Ti3AlC2 [P63/mmc] / r²SCAN / elastic stiffness constant C11: 380 GPa / elastic stiffness constant C12: 80.1 GPa / elastic stiffness constant C13: 70.8 GPa / elastic stiffness constant C33: 316 GPa / elastic stiffness constant C44: 128 GPa
trigonal Ba3Fe2ZrO9 [P-3m1] / r2SCAN+U / net magnetic moment μ: 0.53 μ_B/atom
triclinic As2OS2 [P-1] / r2SCAN+rVV10 / elastic stiffness constant C24: 4.3 GPa / elastic stiffness constant C25: 1.1 GPa / elastic stiffness constant C26: -7.3 GPa / elastic stiffness constant C34: 5.0 GPa / elastic stiffness constant C35: 4.7 GPa / elastic stiffness constant C36: -1.8 GPa
orthorhombic Cu2PdGe [Fmmm] / r²SCAN / reflectivity (450 nm): 47 % / reflectivity (550 nm): 58 % / reflectivity (633 nm): 65 % / reflectivity (650 nm): 66 %
tetragonal Ru2PdAl3 [P4/mmm] / r²SCAN / absolute value of the nuclear quadrupole coupling constant of palladium: 116 MHz / highest pure quadrupole resonance frequency of palladium: 34.8 MHz
orthorhombic BaCu2Ga5 [Immm] / r²SCAN / E_f: -0.30 eV atom⁻¹
Ni12SnSb3 [P4/mmm] / r²SCAN / hyperbolic bandwidth: 0.00 eV / mean ε2 over 800–2500 nm (interband only, no Drude term): 40
GaPO4·H2O [C2/c] / r²SCAN / gallium 4s occupation number per atom: 0.5 / occupied Ga 4s band center relative to the valence band maximum: -7.56 eV / gallium 4p occupation number per atom: 0.8 / occupied Ga 4p band center relative to the valence band maximum: -5.19 eV / hydrogen 1s occupation number per atom: 0.4 / occupied H 1s band center relative to the valence band maximum: -7.59 eV
C5H9NO6S [P-1] / r2SCAN+rVV10 / effective mass m_n* for electrons 8° away from the a axis: 3.1 m_0 / electron effective mass m_e* at 6° to [111]: 11 m_0 / electron effective mass m_e* at 4° to [01−1]: 42 m_0
tetragonal Zr5Co2Bi [I4/mcm] / r²SCAN / average Bader volume of Zr: 17.4 Å3 / average Bader volume of Co: 21.1 Å3 / average Bader volume of Bi: 35.1 Å3
Pa2SbN2 [I4/mmm] / r²SCAN / closest Pa–N contact distance: 2.29 Å / closest Pa–Sb contact distance: 3.37 Å
Sr2InTeSe5 [Cmc21] / r2SCAN+rVV10 / indium 5s occupation number per atom: 1.0 / DOS-weighted average of E − E_F over occupied In 5s states: -6.91 eV / indium 5p occupation number per atom: 1.7 / tellurium 5s occupation number per atom: 1.9 / DOS-weighted average of E − E_F over occupied Te 5s states: -12.04 eV / tellurium 5p occupation number per atom: 3.4
monoclinic NiAuBi4 [C2/c] / r2SCAN+rVV10 / mean atomic volume: 25.3 A^3/atom
orthorhombic KNpTaO6 [Imma] / r2SCAN+U / avg. Bader charge (K): 0.93 e / avg. Bader charge (Np): 2.90 e / avg. Bader charge (Ta): 3.07 e / avg. Bader charge (O): -1.15 e
monoclinic KAgInF6 [C2] / r²SCAN / net magnetic moment μ: 0.11 μ_B/atom
monoclinic Fr2SnTeSe2 [C2/m] / r2SCAN+rVV10 / avg. Bader charge (Fr): 0.80 e / avg. Bader charge (Sn): 1.11 e / avg. Bader charge (Te): -0.81 e / avg. Bader charge (Se): -0.95 e